First-principles data

| crystal | space group | system | functional | remark | principal ²⁰⁹Bi hyperfine value (smallest in size) [MHz] | principal ²⁰⁹Bi hyperfine value (middle in size) [MHz] | principal ²⁰⁹Bi hyperfine value (largest in size) [MHz] |
|---|---|---|---|---|---|---|---|
| alpha-Al2O3 | #167 | Bi at the Al position, charge -1, spin 1/2, about C3 symmetry, nucleus: Bi with 3 O at 2.14 Å, part of the defect and with the most spin | HSE06 | the isotropic part lacks core polarization | 685 | -2179 | -2179 |